Simulation summary

Calculations on an As dopant on a S site (As(S)) (next to 2 Sn and 1 Ta) in TaSn₃S₄Se₄ (P2/m, #10) (1 out of 8) with MS-B86bl (remark: doubtful: it includes the strain energy of another functional's geometry) yield a substitutional energy of 1.23 eV. Calculations on a Sn dopant on an In site (Sn(In)) in LaPd₆In (P4/mmm, #123) (1 out of 4) with SOGGA11 yield a substitutional energy of -0.47 eV. With MACE-MPA-0 (machine-learned potential), we obtain for a Mo dopant on a Cr site (Mo(Cr)) (site 2 of 4) in Ta₃Cr₈Ga (P3m1, #156) (1 out of 24) a substitutional energy of 0.37 eV. Calculations on Mg substituting for In in Y3IrPdAgIn3 (P3) (1 in 9) with DFT (LDA) (remark: doubtful: it includes the strain energy of another functional's geometry) yield a substitutional energy of 0.43 eV. With PET-OMat-S (machine-learned potential), we obtain for a Sn dopant on a Si site (Sn(Si)) (site 6 of 6) in Si₂CGe (Pmm2, #25) (1 out of 24) a substitutional energy of 1.14 eV. With PET-OMat-S (machine-learned potential), we obtain for a Cu dopant on an Ag site (Cu(Ag)) in Y₂AgSn (P4/mmm, #123) (1 out of 8) a substitutional energy of 0.42 eV. With DFT-PBEsol, we obtain for Zn substituting for Cu in Y2CuAl3 (P3m1) (1 in 4) a substitutional energy of -0.40 eV. Calculations on Rh substituting for Fe in CoFe (Pm-3m) (1 in 16) with MS-PBEl (remark: doubtful: it includes the strain energy of another functional's geometry) yield a substitutional energy of 0.54 eV. With r2SCAN+SOC, we obtain for an Ir dopant on a Ti site (Ir(Ti)) in TiSi₂ (P3₂12, #153) (1 out of 9) (remark: doubtful: it includes the strain energy of another functional's geometry) a substitutional energy of 0.41 eV. With GAM, we obtain for O substituting for N (site 1 of 3) in HfTi5N5 (P-1) (1 in 15) a substitutional energy of -1.85 eV. With DFT-PBEsol, we obtain for a Ni dopant on a Pd site (Ni(Pd)) in TiPdTe₄ (P3̄m1, #164) (1 out of 4) (remark: doubtful: it includes the strain energy of another functional's geometry) a substitutional energy of 0.23 eV. Calculations on a Mg dopant on a Na site (Mg(Na)) in NaO₄I (C2/c, #15) (1 out of 4) with SCAN (remark: doubtful: it includes the strain energy of another functional's geometry) yield a substitutional energy of -1.28 eV. With DFT-PBEsol, we obtain for C substituting for N (next to 1 Ga and 3 In) in InGaN2 (R3m) (1 in 14) a substitutional energy of 3.49 eV. Calculations on a Bi dopant on a Se site (Bi(Se)) (site 2 of 3) in La₃CuSiSe₇ (P6₃, #173) (1 out of 14) with SevenNet-0 (machine-learned potential) yield a substitutional energy of 2.68 eV. With DFT-PBEsol, we obtain for a P dopant on a Se site (P(Se)) (site 3 of 5) in Cd₇ZnSe₅Te₃ (P3m1, #156) (1 out of 15) a substitutional energy of 1.71 eV. Calculations on a Te dopant on a Br site (Te(Br)) in Cs₂LiIrBr₆ (P3̄m1, #164) (1 out of 18) with PET-OMat-S (machine-learned potential) yield a substitutional energy of 1.98 eV. Calculations on an Ag dopant on a Fe site (Ag(Fe)) (next to 8 Fe) in D03-ordered Fe₃Al (1 out of 24) with DFT-r2SCAN yield a substitutional energy of 1.69 eV. Calculations on an O dopant on a N site (O(N)) in GaAlNSb (Cc, #9) (1 out of 8) with DFT (LDA) (remark: doubtful: it includes the strain energy of another functional's geometry) yield a substitutional energy of -1.73 eV. Calculations on Li substituting for Zn (site 5 of 5) in Mg2Zn5S7 (R3m) (1 in 15) with PBEsol+D3(BJ) (remark: doubtful: it includes the strain energy of another functional's geometry) yield a substitutional energy of 0.44 eV. With optPBE-vdW, we obtain for a Sb dopant on a Se site (Sb(Se)) (site 1 of 9) in Hf₃Zr₂SSe₉ (P3m1, #156) (1 out of 36) (remark: doubtful: it includes the strain energy of another functional's geometry) a substitutional energy of 2.38 eV. With DFT-HSE06, we obtain for a Ge dopant on a Ta site (Ge(Ta)) in TaVO₅ (Pnma, #62) (1 out of 4) (remark: doubtful: it includes the strain energy of another functional's geometry) a substitutional energy of 7.97 eV. Calculations on a Cd dopant on an Ag site (Cd(Ag)) in B11 TiAg (1 out of 16) with r2SCAN+rVV10 yield a substitutional energy of -0.11 eV. With AM05, we obtain for Hg substituting for Ga in Sc3NiGa2Al3 (P31m) (1 in 6) (remark: doubtful: it includes the strain energy of another functional's geometry) a substitutional energy of 0.72 eV. Calculations on a Cd dopant on a Pd site (Cd(Pd)) (site 2 of 3) in Ca₄Pd₃Sb₈ (P4̄m2, #115) (1 out of 6) with DFT-r2SCAN yield a substitutional energy of 1.12 eV. Calculations on a Ge dopant on a S site (Ge(S)) (site 4 of 5) in ZnS (Cm, #8) (1 out of 20) with PET-OMat-S (machine-learned potential) yield a substitutional energy of 3.86 eV. With DFT-HSE06, we obtain for a Si dopant on an Al site (Si(Al)) (site 1 of 3) in PtCuAl₆ (Pmmm, #47) (1 out of 24) a substitutional energy of 0.51 eV. Calculations on a Pb dopant on a Sn site (Pb(Sn)) (next to 2 Si and 2 Sn) in Sn₄Ge₃Si₅ (Pm, #6) (1 out of 8) with PBEsol+D3(BJ) (remark: doubtful: it includes the strain energy of another functional's geometry) yield a substitutional energy of 0.71 eV. With PET-OMat-S (machine-learned potential), we obtain for a Si dopant on a B site (Si(B)) (site 2 of 2) in InGa₂B₂As₅ (R3m, #160) (1 out of 8) a substitutional energy of -0.74 eV. With DFT-r2SCAN, we obtain for a Zn dopant on an Ag site (Zn(Ag)) (site 1 of 2) in Ag₃Sn (I4/mmm, #139) (1 out of 24) a substitutional energy of 0.29 eV. With vdW-DF-cx, we obtain for a Sb dopant on a Ti site (Sb(Ti)) in FeB-type TiSi (Pnma, #62) (1 out of 16) (remark: doubtful: it includes the strain energy of another functional's geometry) a substitutional energy of 4.79 eV. With DFT-r2SCAN, we obtain for a Pd dopant on a Co site (Pd(Co)) in full-Heusler HfCo₂Sn (1 out of 16) a substitutional energy of -0.40 eV. With DFT (LDA), we obtain for a Ge dopant on a N site (Ge(N)) (site 3 of 3) in Y₂C₃N₆ (C2/m, #12) (1 out of 18) (remark: doubtful: it includes the strain energy of another functional's geometry) a substitutional energy of 6.43 eV.